Calculations on La3Mg2RuO9 [P21/c] with DFT-r2SCAN yield an electron DOS mass mde of 10 mₑ, a conduction band effective density of states Nc at 300 K of 8.2e+20 cm⁻³, an energy offset of the next same-spin conduction band of 0.00 eV, an effective mass of a hole (m*h) of 18 mₑ, a density of states effective mass of holes of 10 mₑ and a Nv at 300 K of 8.2e+20 cm⁻³.

Calculations on RbNaTl2Cl4 [P2/m] with DFT-HSE06 yield a calculated lowest direct bandgap of 4.14 eV, a calculated band-gap energy (incl. SOC) of 3.73 eV and a calculated minimum direct band gap with spin-orbit coupling of 3.93 eV.

With r2SCAN+rVV10, we obtain for C12H44Cl12In2N6O4 [P-1] an atomic volume of 10.8 Å³ per atom.

Calculations on C30H30ClNO6S [P1] with DFT-HSE06 yield a calculated lowest direct bandgap of 3.67 eV and a calculated band-gap energy (incl. SOC) of 3.66 eV.

With DFT-r2SCAN, we obtain for BaVAsO6 [P312] a shear modulus of 43.8 GPa, a modulus of elasticity of 116 GPa, a ν of 0.33, a ρ_calc of 4.82 g/cm^3, a bulk modulus −V(∂P/∂V) of 104 GPa and a universal anisotropy index A^U of 2.0.

With r2SCAN shifted to the HSE06 gap, we obtain for K3TlLa2O6 [C2/m] a n(589 nm, E ⊥ ab) of 1.91, a refractive index for 589 nm light polarised parallel to the b-axis of 2.05 and an index of refraction along a at a wavelength of 589 nm of 2.05.

With DFT-r2SCAN, we obtain for V2CuAl3 [P63/mmc] a net spin moment of 0.00 μB per atom.

With DFT-r2SCAN, we obtain for LaIr3Si2 [Imma] (remark: metallic, and in good metals electrons carry most of the heat) a ratio of bulk modulus to shear modulus of 1.89, a longitudinal wave speed cL of 5.24 km/s, a transverse sound velocity of 2.92 km/s, an average sound speed v_avg of 3.25 km/s, a Debye temperature of 379 K and a minimum lattice thermal conductivity κ_min of 0.95 W m-1 K-1.